DFT results

Compound & Case & Theory & Remark & Transition level above valence band of Si0.5Ge0.5 (0/-1) [eV] \\
\hline
near-interface Ge vacancy in SiO$_2$/Si$_{0.5}$Ge$_{0.5}$(001) (Si$_{0.5}$Ge$_{0.5}$ pseudomorphic to Si) & at a depth of 2.0 Å in the Si$_{0.5}$Ge$_{0.5}$ from interface 2, with 1 Ge + 3 Si as nearest neighbors & TASK & one site in one model; a metastable level in HSE06; the defect moves or rebonds away from this site; includes a wider rearrangement of the stack; not converged with the cell's size; the same calculation in HSE06 missed its lab check & 0.65 \\